First-principles data

| Formula | Case | Functional | Remark | Shortest C–F bond [Å] | Largest bonded C–F distance [Å] | Bond length d(C-C) [Å] | Height z (z = 0 at the top heavy atom of the adsorbate-free surface) [Å] |
|---|---|---|---|---|---|---|---|
| clean In$_{0.5}$Ga$_{0.5}$As(110) | C atom (bonded to 3 F and C; one of 2 alike) of intact adsorbed hexafluoroacetylacetone (enol), coverage 0.69 per nm² | r²SCAN+rVV10 | the alloy is an ordered stand-in | 1.34 | 1.37 | 1.52 | 2.3 |